Computed values

Compound  Space group  Case  Method  Result
orthorhombic Ca$_{2}$MnPt$_{2}$  No. 71  -  r2SCAN  shear modulus 37 GPa; Young's modulus 95 GPa
cubic Ba$_{6}$In$_{7}$O$_{16}$  No. 220  -  r2SCAN  magnetic moment 0.0 μB/atom
tetragonal MgCd$_{2}$ZnTe$_{4}$  No. 82  carriers: electrons  HSE06 with spin-orbit coupling where it matters, over all directions  electron effective mass 0.13 m_e
monoclinic NaGa(SO$_{4}$)$_{2}$  No. 12  -  r2SCAN+rVV10  density 3.40 g/cm³; energy above competing phases -13 meV/atom; cohesive energy 4.55 eV/atom